Calculated properties

In-Ga-Zn oxide (amorphous, 3:1:1 metal atomic ratio), O atom (bonded to 2 In and 1 Zn; to 2 In and 2 Zn without the defect; 3.21 Å from the defect) at interstitial H (charge -1; as a hydroxyl; nearest metals In at 2.5 Å, Zn at 2.7 Å, In at 2.7 Å, In at 2.8 Å and Zn at 3.1 Å) | r2SCAN (remark: not checked against measurements; a learned potential made the glass; it may ionize in a larger cell; metals trap two of the electrons, and in HSE06 such forms are almost never as stable as charge +1; without the cell's charged background, about 0.2 eV higher per unit of positive charge; with the core hole its sign may differ) | initial-state O 1s binding-energy shift (relative to its element's mean in the defect-free film): -0.59 eV | initial-state O 1s binding-energy shift (relative to the same atom without the defect): -0.90 eV
quartz (silicon(IV) oxide) (space group P3221, no. 154), (Sn_Si + B_Si) complex, charge 0, spin 1/2, about C1 symmetry, nucleus: O with 1 B at 1.49 Å and 1 Si at 1.65 Å, 2.1 Å from the atom with the most spin | DD-PBE0 on HSE06 geometries | isotropic ¹⁷O hyperfine coupling a: -52.1 MHz | axial ¹⁷O hyperfine coupling b (A∥ = a + 2b): -72.5 MHz | quadrupole coupling eQVzz/h of ¹⁷O: 8.42 MHz | net spin on the atom (in its Voronoi cell): 0.427 electrons